Within HISS, a Ga dangling bond with two As and one O back-bond near the Al2O3/cation-terminated In0.5Ga0.5As(001) interface (0.5 Å into the In0.5Ga0.5As from interface 1, the upper cation-terminated (001) face of In0.5Ga0.5As against Al2O3, total charge 0, reaction: among the atoms of Ga• + NH3, a step that breaks N-H and forms Ga-H and Al-O) (remark: one path at one site in one model; an end point may not be fully relaxed; the path dips below its end; the products have a lower arrangement; not checked against measurements) is found to have a reaction energy (final less initial state) of 1.49 eV.
The Li-H pair (Li_Be–H_i) in wurtzite BeO (space group P63mc) (in its lowest form at each charge) was studied in r²SCAN (remark: not checked against measurements), where its relaxation volume (charge 0) equals 6.9 Å³, its slope of the formation energy with tensile biaxial strain in the (001) plane (charge 0) equals -181 meV/%, its slope of the formation energy with tensile strain under uniaxial stress along [100] (charge 0, minimum over orientations) equals -72 meV/% and its slope of the formation energy with tensile strain under uniaxial stress along [100] (charge 0, maximum over orientations) equals -66 meV/%.